Simulation summary

* Ca₄Au₃Sb (space group I4/mmm, No. 139), Ni_Au defect (14-fold site), 1/12 substitution: DFT-PBEsol (remark: doubtful) net μ_spin per cell 0.248 Bohr magnetons
* ordered Ge₀.₈₇₅Si₀.₁₂₅ (space group P1, No. 1), Mn_Si defect, 1/4 substitution: DFT (LDA) net μ_spin per cell 3.072 Bohr magnetons, largest atomic spin magnetic moment 3.811 Bohr magnetons
* Cs₂AgF₅ (space group P4/mmm, No. 123), V_Ag⁰ defect, supercell of 32 atoms: r2SCAN+D4 (remark: doubtful) net μ_spin per cell 3 Bohr magnetons
* CaCoAsO4F (space group C2/c), neutral Ca vacancy, 32-atom cell: mTASK net μ_spin per cell 14 Bohr magnetons, largest atomic spin magnetic moment 3.086 Bohr magnetons
* SrTa₂V₂O₁₁ (space group Cm, No. 8), Zr_Ta defect (site 2 of 2), 1/4 substitution: r2SCAN+rVV10 net μ_spin per cell 0.990 Bohr magnetons, largest atomic spin magnetic moment 0.194 Bohr magnetons
* Ni₂SiO₄ (dinickel orthosilicate) (space group Fd3̄m, No. 227), Cu_Ni defect, 1/8 substitution: r2SCAN+rVV10 net μ_spin per cell 15 Bohr magnetons, largest atomic spin magnetic moment 1.663 Bohr magnetons
* MgZn₂S₃ (space group I4̄m2, No. 119), V_Mg⁰ defect, supercell of 30 atoms: DFT (LDA) (remark: doubtful: the moment doesn't fit the electron count, so bands are partly filled on this k-mesh) net μ_spin per cell 1.778 Bohr magnetons, largest atomic spin magnetic moment 0.175 Bohr magnetons
* wurtzite ZnSe (space group P63mc), Ta substituting for Zn, 1 in 24: DFT-HSE06 net μ_spin per cell 3 Bohr magnetons, largest atomic spin magnetic moment 1.376 Bohr magnetons
* SiO₂ (silicon(IV) oxide) (space group Cmc2₁, No. 36), N_O defect (site 2 of 5), 1/16 substitution: r2SCAN+D3(BJ)-ATM net μ_spin per cell 1 Bohr magnetons, largest atomic spin magnetic moment 0.609 Bohr magnetons
* rhombohedral BiFeO3 (space group R3c), Li substituting for Fe, 1 in 8: DFT-r2SCAN net μ_spin per cell 3 Bohr magnetons, largest atomic spin magnetic moment 3.876 Bohr magnetons
* Ba₅Cr₅O₁₄ (space group P3̄m1, No. 164), W_Cr defect (site 3 of 3), 1/5 substitution: LDA+U (remark: not the ground state) net μ_spin per cell 10 Bohr magnetons, largest atomic spin magnetic moment 2.879 Bohr magnetons
* CuCr₄AlSe₈ (space group F4̄3m, No. 216), I_Se defect (next to 3 Cr and 1 Cu), 6.25% I-doped: DFT-r2SCAN (remark: doubtful: the moment doesn't fit the electron count, so bands are partly filled on this k-mesh) net μ_spin per cell 24.89 Bohr magnetons, largest atomic spin magnetic moment 3.319 Bohr magnetons